First-principles data

BaSnF4 in Amm2 by DD-r2SCANH => theoretical bandgap 5.99 eV
CdSnSiO₅ in C2/c, No. 15, [001] axis strained uniaxially by -1.6% by r2SCAN+SOC => V/N 12.0 Å³/atom
ordered ZrSi₀.₅Ge₀.₅ in Pmn2₁, No. 31 by PET-MAD-S 1.6 (machine-learned potential) => V/N 18.3 Å³/atom
Zn₂MnI₆ (zinc manganese iodide) in P3̄1m, No. 162 by PBEsol+DMFT => largest screened d-shell local moment in the paramagnetic phase 4.857 μ_B, largest instantaneous d-shell magnetic moment 4.871 μ_B
Y₂O₂Se (yttrium oxyselenide) in P3̄m1, No. 164, [112̄0] axis strained uniaxially by -2% by DFT-r2SCAN => V/N 17.2 Å³/atom
KMg₄Sb₃ (potassium magnesium antimonide) in R3̄m, No. 166, +3% isotropic strain within the (0001) plane by DD-r2SCANH => theoretical smallest valence-to-conduction band gap at the same k-point 1.444 eV
Nb-Au compound Nb₄Au in C2/m, No. 12 by MACE-MPA-0 (machine-learned potential) => V/N 18.0 Å³/atom
Ba₂CN₂BrI in Cm, No. 8 by SOGGA (remark: doubtful) => conduction-band effective mass 1.00 m0
InHgBi₂Sb₂ (indium mercury bismuth antimonide) in Pm, No. 6 by r2SCAN+SOC => V/N 30.5 Å³/atom
ZnCdP4 in Pc by DFT-r2SCAN (remark: without LO-TO splitting) => highest optical phonon frequency at Γ 468 1/cm
Ni-W-Cu compound Ni₂WCu in P4/mmm, No. 123 by DFT-r2SCAN => compression modulus 225 GPa
MnFeIrSn in Pmmm by PBEsol+SOC => density of states within about 0.2 eV of the Fermi energy 0.887 states/eV per atom, highest spin moment of any atom 3.101 μ_B, largest magnitude of the atomic orbital moment μL 0.089 μ_B
SrCaAuSb in F-43m, +1.5% uniaxial strain along [100] by r2SCAN+rVV10 => theoretical bandgap 0.62 eV
CsYCdI6 in P312 by DFT-r2SCAN => ε(0) 7.4
VAgSi₂ (vanadium silver silicide) in P4/mmm, No. 123 by DFT-HSE06 (remark: without LO-TO splitting) => highest optical phonon frequency at Γ 388 1/cm
ordered Al₀.₂₅Ga₀.₇₅P₀.₇₅Sb₀.₂₅ in P3m1, No. 156 by DFT-PBEsol (remark: without LO-TO splitting) => highest optical phonon frequency at Γ 425 1/cm